orthorhombic Cs$_2$Sn$_2$Br$_2$Cl$_3$I (Amm2, #38)
functional: HSE06 hybrid DFT
remark: doubtful: the cell and its end members may not have kept one structure
excess enthalpy over a mechanical mixture of Amm2 Cs$_2$Sn$_2$Cl$_5$I and Amm2 Cs$_2$Sn$_2$Br$_5$I: -3.635 meV/atom

orthorhombic Cs$_2$Sn$_2$Br$_3$Cl$_2$I (Amm2, #38)
functional: DFT-LDA
remark: doubtful: the cell and its end members may not have kept one structure
excess enthalpy over a mechanical mixture of Amm2 Cs$_2$Sn$_2$Cl$_5$I and Amm2 Cs$_2$Sn$_2$Br$_5$I: 5.005 meV/atom

orthorhombic Cs$_2$Sn$_2$Br$_4$ClI (Amm2, #38)
functional: DFT-LDA
remark: doubtful: the cell and its end members may not have kept one structure
excess enthalpy over a mechanical mixture of Amm2 Cs$_2$Sn$_2$Cl$_5$I and Amm2 Cs$_2$Sn$_2$Br$_5$I: -3.990 meV/atom